LaAuO2 (R-3m) by HSE06 hybrid DFT → lattice contribution to the thermal conductivity at 300 K, maximum over all directions (Boltzmann transport, HSE06) 11.58 W/mK